Calculated properties

crystal; symmetry; case; functional; result
TiCoRhSi; Cmmm; -; r²SCAN; N(E) within ~0.4 eV of E_F 0.600 states/eV per atom
NbSn3S2Se6; P2/m; -; r2SCAN+rVV10; N(E) within ~0.4 eV of E_F 0.222 states/eV per atom
NbMoCo; Cm; external pressure of 5 GPa; GGA-PBEsol; N(E) within ~0.4 eV of E_F 1.012 states/eV per atom
Nb15Co; Cmmm; -; GGA-PBEsol; N(E) within ~0.4 eV of E_F 1.165 states/eV per atom
Ti2NbMoSe8; Cm; ε_biax = +0.5% in the (100) plane; r2SCAN+rVV10; "N(E) within ~0.4 eV of E_F 0.399 states/eV per atom; spin polarisation in the vicinity of the Fermi level 8.42 %; largest local spin magnetic moment μ_spin 0.877 Bohr magnetons"
TaSiC2; P3m1; -; LDA; N(E) within ~0.4 eV of E_F 0.342 states/eV per atom
CsCrS2; Immm; spins alternating (001) planes; r²SCAN; "N(E) within ~0.4 eV of E_F 0.419 states/eV per atom; largest local spin magnetic moment μ_spin 3.014 Bohr magnetons; energy relative to the FM-initialized state 2.17 meV per Cr atom"
barium nitride; C2/m; -; r²SCAN; N(E) within ~0.4 eV of E_F 0.493 states/eV per atom